DFT results

amorphous SiO₂ with 4.1 OH per 100 Å² of surface, reaction [C4H10O2Si]H* + Ru(EtCp)2 → [C4H10O2Si]Ru(EtCp)* + EtCpH (Ru(EtCp)2 = bis(ethylcyclopentadienyl)ruthenium) at a full inhibitor layer of butyltrihydroxysilane (bound by Si(nBu)(OH)3 + H* → SiC4H11O2* + H2O; 2.8 per nm²), less one molecule per cell,, 1.45 nm² cell, gas at 10 Pa by transition-state theory on optB88-vdW//r2SCAN+rVV10 (remark: not checked against measurements; an unconfirmed saddle; one patch of a glass that a learned potential made; the slab has a lower form; with estimated vibrations) => Arrhenius parameter E_a for the rate constant from the adsorbed state at 250 °C 2.01 eV, log10 of the reverse rate constant in s⁻¹ at 250 °C 3.9, log10 of the reactive uptake coefficient at 250 °C -14.4
bare TiN(100) surface, RuO4 adsorbed on a full inhibitor layer of 1-octanethiol (bound by OctSH → C8H17S* + ½ H2; 5.6 per nm²), less one molecule per cell,, 1.78 nm² cell, gas at 10 Pa by transition-state theory on optB88-vdW//r2SCAN+rVV10 (remark: not checked against measurements; the reference layer relaxed to a lower form; with estimated vibrations) => log10 θ_eq of the intact molecule at 250 °C, neglecting reactions 0.0
amorphous HfO2 with 6.7 OH per nm², reaction [C7H7N]H* + Hf(NMe2)4 → [C7H7N]Hf(NMe2)3* + HNMe2 (Hf(NMe2)4 = tetrakis(dimethylamido)hafnium) at a full inhibitor layer of p-toluidine (bound by toluidine + OH* → C7H8N* + H2O; 4.2 per nm²), 1.19 nm² cell, gas at 10 Pa by transition-state theory on ωB97M-V//r2SCAN+rVV10 (remark: not checked against measurements; from a constrained structure, not a true saddle; one patch of a glass that a learned potential made; the final products' energy is unknown; with estimated vibrations) => log10 of net reaction events per site per second at 150 °C, disregarding competing reactions -52.3, log10 of net reaction events per site per second at 250 °C, disregarding competing reactions -43.8, log10 of net reaction events per site per second at 350 °C, disregarding competing reactions -38.0
bare Ru(0001), tris(dimethylamino)silane adsorbed on a full inhibitor layer of butanethiol (bound by BuSH → C4H9S* + ½ H2; 5.7 per nm²), 1.57 nm² cell by rev-vdW-DF2//r2SCAN+rVV10 (remark: not checked against measurements) => molecular adsorption energy, E(surface + molecule) − E(surface) − E(molecule) -0.46 eV
bare W(110) surface, reaction [C4H9S]* + MoCl5 → Cl* + [C4H9S]MoCl4 at a full inhibitor layer of butanethiol (bound by BuSH → C4H9S* + ½ H2; 6.1 per nm²), 1.48 nm² cell, gas at 10 Pa by transition-state theory on r2SCAN+rVV10 (remark: not checked against measurements; each molecule is taken to wait as the bound ion; from a constrained structure, not a true saddle; other bonds change too; the top may be a constrained point on the way into the layer; with estimated vibrations) => log10 of the reverse rate constant in s⁻¹ at 400 °C 3.5
bare Cu(111) surface, reaction C2H2N3* + H2O → triazole + OH* at a full inhibitor layer of 1,2,4-triazole (bound by triazole → C2H2N3* + ½ H2; 5.4 per nm²), 1.48 nm² cell, gas at 10 Pa by transition-state theory on optB88-vdW//r2SCAN+rVV10 (remark: r2SCAN+rVV10 missed its lab check on layers' densities and losses; an upper limit; from a constrained structure, not a true saddle; with estimated vibrations) => log10 of the reactive uptake coefficient at 250 °C -3.3